Within r2SCAN meta-GGA, the aluminum–rhodium anti-site defect pair in B2 RhAl (space group Pm3̄m, cubic) (charge: 0) is found to have an energy required to interchange two atoms on nearby lattice sites of 4.34 eV.
Within r²SCAN with HSE06 band edges, a Ba substitutional on Au (BaAu) in AuInS (space group P2₁/c, monoclinic) (at the allowed chemical potentials that minimize its formation energy) (remark: further charges may be stable) is found to have a formation energy (charge +1, Fermi level at VBM) of 2.85 eV, a formation energy (charge 0, Fermi level at VBM) of 4.21 eV and a formation energy (charge -1, Fermi level at VBM) of 5.65 eV.
The (010) surface plane of Sc₃RuRh₂Ge₃ (space group Amm2, orthorhombic) (Sc-terminated, with Ge beneath) was studied in r2SCAN meta-GGA, where its surface energy γ equals 2.10 J/m².
Within r2SCAN meta-GGA, a neutral Fe monovacancy (VFe) in CuAl2-type Fe₂B (Fe-rich limit) is found to have a formation energy before relaxation of 2.40 eV and a change in total magnetization of -2.3 Bohr magnetons.
An O substitutional on Se (OSe) in Bi₄(P₂Se₆)₃ (space group P1̄, triclinic) (2i, frac. coords. 0.17 0.78 0.3, growth conditions minimizing the defect's E_form) was studied in r²SCAN+rVV10 with HSE06 band edges, where its formation energy with the Fermi level at midgap equals 0.49 eV.
Within r2SCAN meta-GGA, a dilute Cu impurity in La₃V₂N₆ (space group I4/mmm, tetragonal) (remark: it replaces V; with a chemical potential of -2.29 eV for the replaced atom) is found to have a solution energy E_sol (elemental solute reference) of 1.58 eV.
A Cd monovacancy (VCd) in CdBeS₂ (space group Pna2₁, orthorhombic) was studied in r²SCAN with HSE06 band edges (remark: further charges may be stable), where its unpaired electron number in the q = +2 state equals 0.00, its unpaired electron number in the q = -1 state equals 1 and its unpaired electron number in the q = -2 state equals 0.00.
The (100) surface plane of Na₂Pd(NO₃)₄ (space group P2₁/c, monoclinic) (O-terminated, with O and N beneath, from the bulk band edges) was studied in r2SCAN meta-GGA, where its E_vac − E_CBM equals 4.20 eV.
A pair made of a Li substitutional on Ga and a Si substitutional on Ga (LiGa–SiGa) in α-GaN was studied in r2SCAN meta-GGA, where its E(+1/0) - E_VBM equals -0.06 eV and its E(0/-1) - E_VBM equals 0.35 eV.
Within r²SCAN with HSE06 band edges, a Sn substitutional on In (SnIn) in ZrAuIn (space group F4̄3m, cubic) (at the allowed chemical potentials that minimize its formation energy) (remark: Its formation energy is below zero at every Fermi level, so either the crystal takes up this defect in bulk, or a competing phase that would limit it isn't listed) is found to have a formation energy (charge +1, Fermi level at VBM) of -0.79 eV and a formation energy (charge 0, Fermi level at VBM) of -0.12 eV.
Within DD-RSH-CAM, a Cu interstitial (Cuᵢ) in CuNb₁₃O₃₃ (space group C2/m, monoclinic) (remark: By its imaginary polar vibration the perfect crystal would distort at 0 K, and these numbers are for the undistorted form) is found to have an E(+3/+2) - E_VBM of 0.06 eV and an E_CBM - E(+3/+2) of 2.96 eV.
The (010) surface plane of Ca₅Zn₄ (space group C2/m, monoclinic) (Ca₅Zn₄-terminated, with Ca₅Zn₄ beneath) was studied in r2SCAN meta-GGA, where its out-of-plane displacement of outer zinc atoms (positive away from the slab centre) equals -0.24 Å.
A Mg antisite on the Al site (MgAl) in MgAl₂SiN₄ (space group I4̄2m, tetragonal) was studied in r²SCAN with HSE06 band edges (remark: further charges may be stable), where its FWHM at room temperature of the luminescence from electron capture by a centre of charge 0 equals 0.57 eV.
Be on Al's site in MgAl2O4 spinel (space group Fd-3m) was studied in r²SCAN with HSE06 band edges, where its unpaired electron number in the q = +3 state equals 0.00, its unpaired electron number in the q = +2 state equals 1, its unpaired electron number in the q = +1 state equals 0.00, its unpaired electron number in the q = 0 state equals 1 and its unpaired electron number in the q = -1 state equals 0.00.
The (211) surface of TbVB4 (space group Pbam) (ending in TbVB4 over TbVB4) was studied in r2SCAN meta-GGA, where its work function φ equals 3.89 eV.
A Zn monovacancy (VZn) in orthorhombic ZnSiN₂ was studied in HSE06 hybrid DFT (remark: further charges may be stable), where its FWHM at room temperature of the luminescence from electron capture by a centre of charge -1 equals 0.64 eV.
Within r2SCAN meta-GGA, the (112̄0) surface plane of Sr₃CaIrO₆ (space group R3̄c, rhombohedral) (terminated by 2 Sr, with 2 O beneath, from the bulk band edges) is found to have an E_vac − E_CBM of 2.26 eV.
Within HSE06 hybrid DFT, Al on La's site next to Al on La's site in hexagonal La2O3 (space group P-3m1) is found to have a total spin moment for q = 0 of 0 Bohr magnetons.
A dilute P solute in Co3Ga2Ge (space group Cmmm) was studied in r2SCAN meta-GGA (remark: it replaces Ge), where its enthalpy of dissolution per solute atom at saturation equals 0.69 eV and its solute-induced volume change equals -2.0 Å³ per solute atom.
Within r²SCAN with HSE06 band edges, a F substitutional on S (FS) in ordered Mg₀.₅Zn₀.₅S (space group Pmc2₁, orthorhombic) (Wyckoff 2b, (x, y, z) = (0.5, 0.34, 0.87)) (remark: further charges may be stable) is found to have an E(+1/-1) - E_VBM of 2.98 eV and an E_CBM - E(+1/-1) of 0.90 eV.
Within r2SCAN meta-GGA, the (101) surface plane of CaRu₂Ge₂ (space group I4/mmm, tetragonal) (Ge-terminated, with Ru beneath) is found to have a work function φ of 4.70 eV.
N on Al's site in AlN (space group Fm-3m) was studied in r²SCAN with HSE06 band edges, where its unpaired electron number in the q = +2 state equals 0.00, its unpaired electron number in the q = +1 state equals 1, its unpaired electron number in the q = 0 state equals 0.00, its unpaired electron number in the q = -2 state equals 0.00, its unpaired electron number in the q = -3 state equals 1 and its unpaired electron number in the q = -4 state equals 0.00.
Within r2SCAN meta-GGA, the (101̄) surface plane of alpha-Hf₂O(PO₄)₂ (HfO₃-terminated, with O beneath, from the bulk band edges) is found to have an E_vac − E_CBM of 1.89 eV.
Within r2SCAN meta-GGA, the (100) surface plane of Sr₂CeO₄ (space group Pbam, orthorhombic) (O-terminated, with O and Sr beneath, from the bulk band edges) is found to have an E_vac − E_CBM of 2.87 eV.
Within HSE06 hybrid DFT, a Cl substitutional on O (ClO) in K₆Si₂O₇ (space group P2₁/c, monoclinic) (on the 4e position, fractional coordinates 0.43, 0.66, 0.63) is found to have an E(+1/0) - E_VBM of 4.23 eV, an E_CBM - E(+1/0) of 1.02 eV, an E(0/-1) - E_VBM of 4.36 eV and an E_CBM - E(0/-1) of 0.89 eV.
GeB₂O₅ (space group P1, triclinic) was studied in r²SCAN+rVV10, where its E_exf equals 13.4 meV/Å^2, its per-atom exfoliation energy equals 40 meV atom⁻¹, its single-layer ionization energy (IE) equals 8.64 eV and its electron affinity (EA) of a single layer equals 2.70 eV.
Within r²SCAN with HSE06 band edges, a Eu substitutional on Sr (EuSr) in Sr₂Sc₂(B₂O₅)(BO₃)₂ (space group P1̄, triclinic) is found to have an E(+1/0) - E_VBM of 2.89 eV and an E_CBM - E(+1/0) of 3.57 eV.
The (100) surface plane of BaSr₃Ir (space group P2₁, monoclinic) (Sr-terminated, with Ba beneath) was studied in r²SCAN+rVV10, where its out-of-plane displacement of outer strontium atoms (positive away from the slab centre) equals -0.19 Å.
A pair made of a C substitutional on O and a W substitutional on Hf (CO–WHf) in monoclinic HfO₂ was studied in r2SCAN meta-GGA (remark: the host may rearrange around C_O–W_Hf(+4); C_O–W_Hf can rearrange into a lower defect), where its E(+4/+2) - E_VBM equals 1.37 eV.
Within HSE06 hybrid DFT, C on O's site in DyOF (space group R-3m) (remark: further charges may be stable; 4f levels left out) is found to have an E(0/-1) - E_VBM of 3.54 eV, an E_CBM - E(0/-1) of 3.13 eV, an E(-1/-2) - E_VBM of 4.26 eV and an E_CBM - E(-1/-2) of 2.40 eV.
Within r²SCAN+U, a disordered solid solution of Mn₀.₂₅Zn₀.₇₅V₂O₄ (space group I4₁/a, tetragonal) is found to have an E_form of -2.36 eV per atom.
Within HSE06 hybrid DFT, interstitial Cu in Hf2(CN2)N2 (space group P-3m1) is found to have an E(+1/-1) - E_VBM of 2.66 eV and an E_CBM - E(+1/-1) of 0.89 eV.